Calculated properties

AuCuSn2 (space group Imm2) by DFT (PBE) → longest distance from Au to its first shell of neighbours 2.934 Å
AuSbV2O7 (space group C2), +1.5% biaxial strain in the (001) plane by DFT (PBEsol) → longest distance from Au to its first shell of neighbours 2.010 Å, strain normal to the (001) plane -0.783 %
Li2Au3Cl6 (space group C2/m), under 3 GPa by DFT (PBE) → longest distance from Au to its first shell of neighbours 2.489 Å, change in volume -15.46 %
Au4In3Sn (space group Pmm2) by DFT (PBE) → longest distance from Au to its first shell of neighbours 3.191 Å